Computed values

## Cu3Au-type PtCu3, +2% uniaxial strain along [110]
PBEsol results
N(E) within ~0.2 eV of EF: 0.481 states/eV per atom
mean Fermi velocity ⟨vF⟩: 5.594 10⁵ m/s
E_strain: 2.458 meV/atom
uniaxial stress (+ tensile, − compressive): 3.141 GPa

## cubic PtCoSi (F-43m)
PBEsol+SOC results
N(E) within ~0.2 eV of EF: 0.537 states/eV per atom

## tetragonal TaAl (I4_1/amd)
optB86b-vdW results
N(E) within ~0.2 eV of EF: 0.589 states/eV per atom
mean Fermi velocity ⟨vF⟩: 4.849 10⁵ m/s

## orthorhombic TaIr2 (Cmcm)
PBEsol+SOC results
N(E) within ~0.2 eV of EF: 0.753 states/eV per atom